rev-vdW-DF2 run on S3 Se1 W6 (space group Amm2) (remark: doubtful: it includes the strain energy of another functional's geometry) finished: formation enthalpy = -0.06 eV atom⁻¹